Computed values

HSEsol predicts that triclinic C4H8N10O8 in No. 2 (remark: doubtful) has a hole effective mass mh* harmonically averaged over directions of 6.440 m_e.